Relaxed structures from a DFT study of In on Si's site next to Pt on Si's site in Si (Fd-3m)

They can include metastable forms and reference structures, such as a clean host or a free molecule. Learned potentials proposed many of the starting structures, and made any amorphous part.

A periodic cell (InPtSi254, charge +1), relaxed in HSE06:
256
Lattice="-10.8781 10.8781 10.8781 10.8781 -10.8781 10.8781 10.8781 10.8781 -10.8781" pbc="T T T"
Si 8.163 10.87 -8.151
Si 8.148 8.16 -5.441
Si 9.519 4.079 -4.072
Si 6.793 6.8 -4.08
Si 12.227 6.77 -4.051
Si 4.078 9.52 -4.078
Si 6.791 12.242 -4.076
Si 9.463 9.522 -4.036
Si 5.441 2.724 -2.725
Si 16.322 2.713 -2.714
Si 8.157 5.443 -2.724
Si 13.616 5.428 -2.708
Si 5.434 8.16 -2.718
Si 10.873 8.186 -2.717
Si 2.717 10.879 -2.718
Si 8.119 10.885 -2.683
Si 5.432 13.602 -2.717
Si 9.52 1.36 -1.361
Si 14.958 1.357 -1.357
Si 6.799 4.08 -1.361
Si 12.232 4.073 -1.353
Si 4.076 6.8 -1.361
Si 9.519 6.792 -1.36
Si 1.359 9.518 -1.36
Si 4.077 12.24 -1.355
Si 6.774 9.518 -1.338
Si 0.007 -0.008 0.006
Si 10.88 0.001 -0.002
Si 16.319 -0.001 0.003
Si 2.724 2.739 -0.019
Si 8.164 2.724 -0.004
Si 13.602 2.718 0.002
Si 0 5.436 0.003
Si 5.441 5.445 -0.004
Si 10.882 5.442 0.002
Si 2.717 8.158 0
Si 8.159 8.166 -0.001
Si 5.423 10.881 0.016
Si 2.711 13.599 0.002
Si 1.37 1.379 1.341
Si 1.355 17.634 1.306
Si 9.521 -1.359 1.359
Si 14.957 -1.359 1.359
Si 6.804 1.364 1.355
Si 12.237 1.36 1.359
Si 17.682 1.355 1.364
Si -1.357 4.073 1.364
Si 4.082 4.086 1.356
Si 9.52 4.081 1.36
Si 14.958 4.077 1.363
Si 1.358 6.799 1.359
Si 6.802 6.8 1.358
Si 12.238 6.799 1.365
Si -1.361 9.518 1.359
Si 4.07 9.516 1.367
Si 9.516 9.52 1.364
Si 1.358 12.234 1.359
Si 6.796 12.238 1.363
Si 4.085 14.957 1.362
Si 2.877 0.105 2.614
Si -0.106 18.878 2.614
Si 5.44 -2.692 2.715
Si 10.879 -2.715 2.723
Si 8.165 0.006 2.713
Si 13.599 0.002 2.718
Si 0.007 2.714 2.727
Si 10.88 2.722 2.718
Si 16.319 2.717 2.721
Si 5.475 2.758 2.713
Si -2.718 5.436 2.721
Si 2.72 5.442 2.717
Si 13.598 5.438 2.721
Si 8.174 5.455 2.717
Si -0.003 8.156 2.718
Si 5.44 8.16 2.719
Si 10.88 8.163 2.721
Si 2.714 10.876 2.723
Si 8.155 10.879 2.723
Si -0.007 13.59 2.713
Si 5.435 13.596 2.724
Si 2.691 16.315 2.715
In 1.294 -1.295 4.015
Si 9.522 -4.079 4.08
Si 6.813 -1.358 4.078
Si 12.239 -1.357 4.077
Si 17.669 -1.359 4.079
Si -1.38 1.379 4.09
Si 4.122 1.414 4.075
Si 9.521 1.361 4.078
Si 14.956 1.361 4.079
Si 1.358 4.086 4.079
Si 6.82 4.104 4.079
Si 12.238 4.079 4.08
Si -1.362 6.799 4.079
Si 4.079 6.799 4.078
Si 9.525 6.807 4.082
Si -4.08 9.518 4.08
Si 1.356 9.516 4.077
Si 6.798 9.518 4.08
Si -1.362 12.234 4.078
Si 4.078 12.233 4.08
Si 1.357 14.942 4.078
Si -1.415 17.633 4.076
Si 10.879 -5.44 5.441
Si 8.165 -2.721 5.44
Si 13.597 -2.717 5.436
Si 5.44 0.004 5.411
Si 10.879 -0.003 5.435
Si 16.313 0.002 5.441
Si -2.74 2.739 5.444
Si 2.717 2.729 5.437
Si 8.156 2.718 5.432
Si 13.597 2.719 5.438
Si -0.003 5.442 5.441
Si 5.44 5.443 5.438
Si 10.876 5.437 5.437
Si -2.72 8.158 5.438
Si 2.716 8.158 5.436
Si 8.158 8.16 5.44
Si -5.438 10.879 5.437
Si 0.002 10.876 5.435
Si 5.439 10.876 5.441
Si -2.719 13.599 5.432
Si 2.72 13.59 5.44
Si -0.006 16.315 5.411
Si 5.449 -5.45 5.459
Pt 2.813 -2.814 5.533
Si -0.106 0.105 5.598
Si 9.52 -6.801 6.801
Si 14.954 -6.797 6.797
Si 6.812 -4.081 6.801
Si 12.237 -4.075 6.794
Si 9.522 -1.361 6.799
Si 4.107 -1.35 6.827
Si 1.355 1.414 6.842
Si 6.798 1.358 6.806
Si 12.239 1.352 6.791
Si -1.364 4.086 6.802
Si 4.077 4.084 6.798
Si 9.515 4.075 6.798
Si 14.955 4.081 6.797
Si -4.082 6.8 6.797
Si 1.357 6.799 6.8
Si 6.796 6.801 6.797
Si 12.235 6.798 6.798
Si -6.799 9.52 6.798
Si -1.353 9.516 6.791
Si 4.074 9.518 6.794
Si 9.516 9.519 6.799
Si -4.076 12.24 6.798
Si 1.36 12.233 6.799
Si 6.8 12.235 6.801
Si 4.08 14.943 6.801
Si 10.875 2.703 8.143
Si -2.704 10.881 8.143
Si 10.878 -8.161 8.162
Si 8.164 -5.444 8.164
Si 13.597 -5.432 8.152
Si 5.449 -2.739 8.17
Si 10.879 -2.721 8.16
Si 2.691 0.004 8.161
Si 8.159 -0.005 8.156
Si 5.434 2.72 8.154
Si -0.007 2.758 8.195
Si -2.725 5.445 8.161
Si 2.717 5.443 8.16
Si 8.154 5.436 8.153
Si 13.595 5.437 8.155
Si -5.438 8.16 8.155
Si -0.002 8.16 8.16
Si 5.431 8.158 8.152
Si 10.875 8.157 8.156
Si 2.72 10.876 8.16
Si 8.16 10.877 8.162
Si 0.003 13.596 8.156
Si 9.522 -9.523 9.525
Si 6.801 -6.802 9.522
Si 12.236 -6.787 9.507
Si 4.08 -4.082 9.532
Si 9.52 -4.081 9.521
Si 1.357 -1.359 9.534
Si 6.804 -1.355 9.525
Si -1.365 1.364 9.524
Si 4.085 1.358 9.518
Si 9.517 1.357 9.517
Si -4.081 4.08 9.519
Si 1.359 4.104 9.541
Si 6.797 4.078 9.517
Si 12.237 4.057 9.494
Si -6.801 6.8 9.513
Si -1.363 6.8 9.523
Si 4.077 6.801 9.517
Si 9.514 6.796 9.512
Si -4.058 9.518 9.494
Si 1.36 9.518 9.518
Si 6.786 9.519 9.507
Si -6.797 12.242 9.512
Si 10.871 5.402 10.84
Si -5.403 10.885 10.84
Si 8.162 -8.163 10.882
Si 5.443 -5.444 10.884
Si 2.72 -2.721 10.886
Si 8.159 -2.725 10.88
Si -0.007 0.006 10.886
Si 5.435 -0.004 10.88
Si 10.876 -0.003 10.876
Si -2.725 2.724 10.885
Si 2.711 2.718 10.877
Si 8.153 2.713 10.874
Si -5.444 5.443 10.878
Si 5.432 5.436 10.874
Si -0.003 5.455 10.894
Si -8.162 8.161 10.869
Si -2.722 8.166 10.88
Si 2.719 8.16 10.879
Si 8.138 8.153 10.859
Si 6.8 -4.081 12.241
Si 4.078 -1.361 12.243
Si 1.358 1.361 12.242
Si 6.796 1.357 12.238
Si -1.361 4.081 12.241
Si 4.077 4.075 12.236
Si 9.513 4.073 12.234
Si -4.08 6.792 12.24
Si 1.361 6.807 12.246
Si 6.791 6.796 12.234
Si -6.756 9.522 12.184
Si 9.498 9.507 12.219
Si 5.439 -2.721 13.599
Si 2.714 -0.003 13.599
Si 8.155 -0.003 13.596
Si -0.002 2.722 13.601
Si 5.423 2.703 13.595
Si -2.719 5.442 13.602
Si 2.717 5.437 13.597
Si 8.12 5.402 13.591
Si 5.435 8.157 13.596
Si -6.772 6.771 14.948
Si 6.786 -6.787 14.956
Si 4.074 -4.075 14.958
Si 1.356 -1.357 14.959
Si -1.361 1.36 14.957
Si 4.07 1.352 14.96
Si -4.074 4.073 14.952
Si 1.359 4.079 14.958
Si 6.774 4.057 14.958
Si 4.078 6.798 14.956
Si 5.431 -5.432 16.318
Si 2.716 -2.717 16.318
Si -0.003 0.002 16.319
Si -2.719 2.718 16.323
Si 2.717 2.719 16.318
Si 5.434 5.437 16.316
Si 1.358 1.361 17.677
Si 2.72 0.002 19.034
Si 1.358 -1.359 20.39

A periodic cell (InPtSi254, net moment 1 μB), relaxed in HSE06:
256
Lattice="-10.8781 10.8781 10.8781 10.8781 -10.8781 10.8781 10.8781 10.8781 -10.8781" pbc="T T T"
Si 8.139 8.147 -5.438
Si 14.948 4.09 -4.089
Si 6.786 6.791 -4.072
Si 9.535 9.493 -4.104
Si 6.802 12.234 -4.087
Si 4.08 14.96 -4.076
Si 12.093 6.71 -4.002
Si 5.434 2.717 -2.718
Si 16.31 2.729 -2.726
Si 8.15 5.434 -2.715
Si 13.577 5.427 -2.714
Si 10.834 8.147 -2.68
Si 5.433 8.159 -2.719
Si 8.171 10.874 -2.74
Si 5.442 13.595 -2.724
Si 2.721 16.322 -2.711
Si 4.076 1.361 -1.357
Si 14.955 1.365 -1.363
Si 6.792 4.077 -1.356
Si 4.075 6.801 -1.358
Si 1.358 9.518 -1.36
Si 6.805 9.515 -1.37
Si 4.082 12.224 -1.376
Si 1.362 14.959 -1.355
Si 12.235 4.065 -1.347
Si 9.483 6.796 -1.328
Si 0.005 -0.006 0.021
Si 5.437 0.007 0.006
Si 10.879 -0.002 0.003
Si 16.312 0.003 -0.003
Si 2.723 2.734 -0.008
Si 8.162 2.721 0
Si 13.596 2.711 0.009
Si 5.437 5.445 0.001
Si 10.876 5.438 0.002
Si 2.717 8.16 0.001
Si 8.138 8.161 0.019
Si 0.002 10.876 0.003
Si 5.444 10.877 -0.009
Si 2.72 13.575 -0.021
Si -0.008 16.319 0.006
Si 4.079 14.925 1.329
Si 4.079 -1.356 1.381
Si 14.954 -1.357 1.359
Si 1.368 1.379 1.361
Si 6.805 1.363 1.362
Si 12.237 1.355 1.366
Si 17.671 1.363 1.358
Si 4.081 4.088 1.36
Si 9.52 4.081 1.363
Si 14.956 4.084 1.355
Si 1.356 6.801 1.36
Si 6.786 6.803 1.373
Si 12.237 6.8 1.358
Si -1.356 9.518 1.366
Si 4.082 9.519 1.356
Si 9.518 9.52 1.359
Si 1.361 12.235 1.359
Si 6.803 12.235 1.355
Si -1.364 14.95 1.362
Si 1.355 17.677 1.381
Si 16.311 -2.72 2.719
Si 8.162 0 2.721
Si 13.596 -0.002 2.724
Si 19.025 -0.003 2.714
Si 2.8 0.115 2.74
Si 0.002 2.73 2.714
Si 10.881 2.721 2.721
Si 16.313 2.724 2.717
Si 5.479 2.762 2.712
Si 2.719 5.445 2.719
Si 13.598 5.441 2.718
Si 8.173 5.458 2.719
Si 0.001 8.159 2.724
Si 5.433 8.163 2.728
Si 10.882 8.164 2.717
Si -2.722 10.875 2.721
Si 2.723 10.878 2.718
Si 8.16 10.878 2.719
Si -0.001 13.593 2.721
Si 5.442 13.594 2.715
Si 2.719 16.272 2.68
Si -0.116 18.957 2.741
Pt 1.235 -1.235 3.814
Si 14.953 -4.077 4.083
Si 6.804 -1.358 4.083
Si 12.236 -1.362 4.08
Si 17.67 -1.362 4.078
Si -1.352 1.352 4.058
Si 4.151 1.428 4.105
Si 9.522 1.364 4.08
Si 14.955 1.364 4.079
Si -4.077 4.076 4.076
Si 1.361 4.085 4.078
Si 6.825 4.108 4.085
Si 12.24 4.083 4.08
Si -1.364 6.8 4.079
Si 4.077 6.802 4.083
Si 9.528 6.811 4.083
Si 1.361 9.519 4.08
Si 6.8 9.521 4.081
Si -1.364 12.233 4.08
Si 4.083 12.237 4.078
Si 1.357 14.951 4.083
Si -1.429 17.604 4.105
Si 10.875 -5.442 5.442
In 2.704 -2.705 5.438
Si 8.162 -2.719 5.438
Si 13.594 -2.72 5.44
Si 0.027 -0.028 5.389
Si 10.878 0.001 5.44
Si 16.314 0 5.436
Si -2.713 2.713 5.435
Si 2.731 2.738 5.44
Si 8.188 2.747 5.44
Si 13.597 2.723 5.441
Si -5.437 5.436 5.44
Si -0.001 5.442 5.436
Si 5.443 5.448 5.44
Si 10.89 5.452 5.44
Si -2.724 8.158 5.441
Si 2.719 8.161 5.44
Si 8.161 8.164 5.442
Si -0.002 10.878 5.44
Si 5.441 10.88 5.442
Si -2.748 13.568 5.44
Si 2.719 13.593 5.438
Si 5.499 0.052 5.451
Si -0.053 16.257 5.451
Si 9.514 -6.799 6.803
Si 14.95 -6.802 6.801
Si 6.787 -4.071 6.789
Si 12.234 -4.079 6.798
Si 9.519 -1.358 6.799
Si 14.955 -1.362 6.794
Si 1.384 1.343 6.774
Si 6.843 1.4 6.807
Si 12.238 1.362 6.799
Si -1.357 4.075 6.792
Si 4.086 4.092 6.806
Si 9.537 4.098 6.803
Si -4.082 6.798 6.802
Si 1.362 6.8 6.794
Si 6.801 6.805 6.801
Si 12.243 6.805 6.805
Si -6.805 9.512 6.805
Si -1.363 9.517 6.799
Si 4.078 9.521 6.798
Si 9.518 9.522 6.804
Si -4.098 12.219 6.803
Si 1.358 12.236 6.799
Si 6.799 12.241 6.803
Si -1.4 14.913 6.807
Si 4.168 -1.216 6.876
Si 0.003 2.706 8.138
Si 10.874 -8.16 8.165
Si 8.148 -5.433 8.152
Si 13.595 -5.435 8.157
Si 5.451 -2.7 8.165
Si 10.876 -2.719 8.159
Si 2.73 0.043 8.198
Si 8.167 0.004 8.163
Si 13.595 -0.007 8.151
Si 5.444 2.727 8.163
Si 10.88 2.724 8.162
Si -2.717 5.435 8.154
Si 2.719 5.445 8.16
Si 8.16 5.443 8.16
Si -5.444 8.156 8.167
Si 0.006 8.16 8.151
Si 5.435 8.16 8.157
Si 10.878 8.162 8.164
Si -8.162 10.877 8.164
Si -2.724 10.875 8.162
Si 2.719 10.879 8.159
Si 8.159 10.882 8.165
Si -0.004 13.589 8.163
Si 9.522 -9.522 9.533
Si 6.795 -6.795 9.515
Si 12.234 -6.791 9.515
Si 4.069 -4.07 9.501
Si 9.513 -4.078 9.515
Si 1.361 -1.362 9.512
Si 6.813 -1.358 9.531
Si -1.354 1.353 9.506
Si 9.524 1.36 9.522
Si -4.078 4.077 9.514
Si 1.362 4.072 9.508
Si 6.801 4.085 9.523
Si -6.805 6.804 9.535
Si -1.347 6.796 9.502
Si 4.076 6.802 9.52
Si 9.517 6.801 9.521
Si -9.521 9.52 9.528
Si -4.081 9.515 9.523
Si 1.36 9.519 9.518
Si 6.79 9.521 9.515
Si -1.361 12.232 9.522
Si 4.081 1.394 9.55
Si 8.155 -8.156 10.878
Si 5.431 -5.431 10.866
Si 10.874 -5.435 10.875
Si 2.718 -2.719 10.875
Si 8.166 -2.718 10.887
Si 0.002 -0.003 10.872
Si 5.439 0.002 10.88
Si -2.716 2.715 10.87
Si 2.716 2.74 10.897
Si 8.157 2.716 10.878
Si -5.437 5.436 10.877
Si 0.001 5.433 10.869
Si 5.432 5.44 10.879
Si -8.169 8.168 10.9
Si -2.698 8.157 10.857
Si 2.717 8.16 10.879
Si 8.143 8.154 10.87
Si 9.515 -6.793 12.236
Si 6.793 -4.078 12.233
Si 4.078 -1.36 12.236
Si 1.357 1.359 12.237
Si 6.797 1.358 12.241
Si -1.357 4.075 12.233
Si -4.048 6.799 12.207
Si 1.358 6.795 12.234
Si 6.789 6.796 12.238
Si -1.358 9.516 12.237
Si 9.499 9.51 12.239
Si 4.074 4.091 12.251
Si 8.154 -5.436 13.595
Si 5.437 -2.72 13.596
Si 2.714 -0.005 13.595
Si -0.001 2.717 13.598
Si 5.42 2.704 13.597
Si -2.716 5.436 13.593
Si 2.714 5.445 13.606
Si 8.116 5.398 13.59
Si -5.395 8.159 13.558
Si -0.001 8.155 13.597
Si -6.722 6.721 14.814
Si 4.081 -4.082 14.957
Si 1.362 -1.362 14.959
Si 6.794 -1.363 14.958
Si 4.066 1.349 14.961
Si -1.355 1.355 14.959
Si -4.068 4.068 14.955
Si 1.356 4.077 14.96
Si 6.77 4.052 14.964
Si -1.359 6.795 14.957
Si 2.722 -2.722 16.319
Si 0.003 -0.003 16.32
Si 5.426 -0.012 16.319
Si -2.713 2.712 16.318
Si 2.714 2.716 16.32
Si -5.434 5.433 16.298
Si 5.43 5.434 16.319
Si 1.356 1.359 17.683

A periodic cell (InPtSi254, charge -1), relaxed in r2SCAN:
256
Lattice="-10.8885 10.8885 10.8885 10.8885 -10.8885 10.8885 10.8885 10.8885 -10.8885" pbc="T T T"
Si 9.541 9.54 -9.518
Si 8.164 10.892 -8.166
Si 10.885 8.176 -8.138
Si 6.804 9.529 -6.805
Si 9.524 12.244 -6.799
Si 12.176 9.48 -6.673
Si 10.889 5.447 -5.444
Si 13.593 8.142 -5.401
Si 8.155 8.161 -5.44
Si 5.443 10.889 -5.443
Si 10.824 10.872 -5.382
Si 8.163 13.609 -5.443
Si 14.976 4.089 -4.086
Si 6.798 6.801 -4.085
Si 12.25 6.779 -4.053
Si 4.082 9.528 -4.082
Si 6.8 12.25 -4.078
Si 9.477 9.518 -4.042
Si 16.333 2.724 -2.726
Si 8.169 5.446 -2.73
Si 13.614 5.43 -2.704
Si 5.439 8.163 -2.719
Si 10.882 8.162 -2.714
Si 2.72 10.884 -2.716
Si 8.133 10.887 -2.69
Si 5.44 13.609 -2.719
Si 6.814 4.083 -1.373
Si 12.258 4.072 -1.354
Si 4.084 6.798 -1.361
Si 9.525 6.801 -1.356
Si 1.36 9.518 -1.356
Si 4.079 12.248 -1.355
Si 1.361 14.979 -1.355
Si 6.799 14.97 -1.356
Si 4.082 17.689 -1.371
Si 6.783 9.523 -1.342
Si 12.241 9.52 -1.346
Si 9.476 12.246 -1.309
Si 8.242 2.731 -0.076
Si 0.003 0.024 0.003
Si 13.616 2.714 0.004
Si 2.729 2.76 -0.035
Si -0.001 5.44 -0.001
Si 5.449 5.433 0.001
Si 10.898 5.444 0
Si 2.718 8.147 0.009
Si 8.163 8.164 0.004
Si 5.428 10.884 0.016
Si 10.879 10.887 0.012
Si 2.721 13.614 0.003
Si 8.134 13.612 0.036
Si 0.01 16.351 0.01
Si 6.922 1.343 1.235
Si 1.301 1.493 1.3
Si 14.974 -1.358 1.363
Si 12.253 1.358 1.362
Si 17.693 1.361 1.355
Si 4.122 4.038 1.368
Si 9.539 4.085 1.353
Si 14.973 4.088 1.355
Si 1.377 6.767 1.377
Si 6.808 6.799 1.361
Si 12.254 6.804 1.364
Si -1.355 9.518 1.36
Si 4.076 9.514 1.369
Si 9.523 9.524 1.369
Si 1.358 12.249 1.358
Si 6.783 12.245 1.384
Si -1.355 14.979 1.361
Si 4.081 14.978 1.364
Si 1.372 17.724 1.372
Si 5.606 2.637 2.604
Si 10.894 -2.722 2.722
Si 16.334 -2.722 2.722
Si 8.183 0 2.7
Si 13.613 0.002 2.723
Si 10.892 2.722 2.721
Si 16.333 2.723 2.716
Si -0.034 2.759 2.729
Si 2.741 5.385 2.741
Si 13.612 5.442 2.724
Si 8.184 5.453 2.72
Si 0.009 8.147 2.718
Si 5.441 8.15 2.727
Si 10.895 8.17 2.725
Si -2.716 10.884 2.72
Si 2.719 10.883 2.718
Si 8.159 10.883 2.73
Si 0.004 13.614 2.721
Si 5.434 13.616 2.732
Si 2.724 16.345 2.724
In 2.798 0.063 2.797
Si 6.823 4.065 4.042
Si 4.08 -4.061 4.08
Si 9.514 -4.065 4.083
Si 14.972 -4.083 4.082
Si 12.25 -1.355 4.082
Si 6.768 -1.308 4.062
Si 9.528 1.362 4.078
Si 14.972 1.363 4.081
Si 1.371 4.036 4.122
Si 12.251 4.082 4.086
Si 17.692 4.083 4.08
Si -1.36 6.797 4.084
Si 4.085 6.777 4.085
Si 9.539 6.81 4.082
Si -4.081 9.527 4.082
Si 1.369 9.514 4.076
Si 6.802 9.515 4.087
Si -1.355 12.248 4.079
Si 4.08 12.246 4.08
Si 9.523 12.247 4.087
Si 1.364 14.978 4.081
Si -1.371 17.689 4.082
Pt 4.229 1.753 4.225
Si 5.439 -5.429 5.439
Si 10.879 -5.432 5.441
Si 8.141 -2.685 5.429
Si 13.611 -2.714 5.437
Si 10.888 0.005 5.443
Si 5.365 0.107 5.37
Si 8.17 2.731 5.435
Si 13.61 2.718 5.445
Si 0.003 5.432 5.449
Si 5.431 5.389 5.431
Si 10.892 5.447 5.448
Si 16.331 5.439 5.44
Si -2.718 8.162 5.439
Si 2.727 8.15 5.441
Si 8.161 8.151 5.448
Si -5.443 10.889 5.443
Si 0.016 10.884 5.428
Si 5.441 10.883 5.441
Si 10.883 10.884 5.447
Si -2.719 13.608 5.439
Si 2.733 13.616 5.434
Si 2.608 2.633 5.606
Si 9.522 -6.798 6.803
Si 6.796 -4.059 6.796
Si 12.245 -4.067 6.793
Si 9.517 -1.351 6.8
Si 4.062 -1.311 6.77
Si 6.78 1.382 6.781
Si 12.249 1.36 6.811
Si -1.373 4.083 6.814
Si 4.043 4.064 6.823
Si 9.53 4.082 6.804
Si 14.97 4.078 6.803
Si -4.085 6.801 6.798
Si 1.361 6.798 6.808
Si 6.792 6.772 6.791
Si 12.251 6.809 6.81
Si -6.805 9.528 6.803
Si -1.341 9.523 6.783
Si 4.087 9.515 6.802
Si 9.523 9.519 6.808
Si -4.078 12.249 6.8
Si 1.384 12.245 6.783
Si 6.8 12.247 6.8
Si -1.356 14.97 6.798
Si 1.236 1.342 6.922
Si 13.608 -5.424 8.146
Si 5.429 -2.687 8.142
Si 8.149 0.013 8.149
Si -2.69 10.887 8.132
Si 0.036 13.611 8.134
Si 10.885 -8.16 8.164
Si 8.159 -5.429 8.159
Si 10.88 -2.716 8.162
Si 2.7 0 8.185
Si -0.076 2.73 8.241
Si 5.435 2.731 8.171
Si 10.89 2.727 8.171
Si -2.73 5.446 8.168
Si 8.168 5.441 8.168
Si 13.613 5.439 8.161
Si 2.72 5.453 8.184
Si -5.44 8.161 8.154
Si 0.005 8.164 8.163
Si 5.449 8.151 8.161
Si 10.895 8.174 8.178
Si -8.166 10.892 8.163
Si 2.73 10.883 8.159
Si 8.161 10.888 8.16
Si -5.443 13.609 8.162
Si 6.803 -6.798 9.522
Si 12.255 -6.781 9.501
Si 4.083 -4.066 9.515
Si 9.527 -4.081 9.527
Si 6.8 -1.351 9.518
Si 4.078 1.361 9.529
Si 9.52 1.363 9.52
Si 1.353 4.084 9.539
Si 6.804 4.082 9.53
Si -1.356 6.801 9.525
Si 4.083 6.81 9.539
Si 9.529 6.808 9.529
Si -9.518 9.54 9.541
Si -4.041 9.518 9.477
Si 1.369 9.524 9.523
Si 6.808 9.519 9.523
Si -6.799 12.244 9.524
Si -1.309 12.246 9.476
Si 4.087 12.247 9.523
Si 9.52 12.25 9.519
Si -5.382 10.872 10.824
Si 8.164 -8.16 10.885
Si 5.442 -5.432 10.879
Si 2.722 -2.723 10.895
Si 8.162 -2.716 10.88
Si 5.444 0.005 10.888
Si 10.883 -0.002 10.883
Si 2.721 2.722 10.892
Si 8.171 2.727 10.89
Si -5.444 5.447 10.889
Si 0 5.444 10.897
Si 5.448 5.448 10.892
Si -8.138 8.175 10.884
Si -2.714 8.162 10.882
Si 2.725 8.17 10.895
Si 8.178 8.174 10.895
Si 0.011 10.887 10.879
Si 5.447 10.884 10.883
Si 6.793 -4.067 12.245
Si 6.811 1.36 12.249
Si -4.053 6.779 12.25
Si -6.672 9.48 12.175
Si -1.347 9.521 12.242
Si 9.502 -6.781 12.255
Si 4.082 -1.355 12.25
Si 1.362 1.358 12.253
Si -1.354 4.072 12.258
Si 4.086 4.083 12.251
Si 1.364 6.805 12.254
Si 6.811 6.809 12.251
Si 8.147 -5.425 13.608
Si 5.438 -2.714 13.611
Si 2.723 0.002 13.613
Si 0.004 2.714 13.616
Si 5.445 2.718 13.61
Si -2.704 5.43 13.614
Si 2.724 5.442 13.612
Si 8.161 5.439 13.613
Si -5.401 8.142 13.593
Si 4.083 -4.083 14.972
Si 1.364 -1.358 14.974
Si 4.082 1.363 14.972
Si -4.086 4.089 14.975
Si 1.355 4.088 14.973
Si 6.803 4.078 14.97
Si 2.722 -2.722 16.334
Si -2.726 2.724 16.333
Si 2.716 2.723 16.333
Si 5.44 5.439 16.331
Si 1.355 1.361 17.693
Si 4.08 4.083 17.692
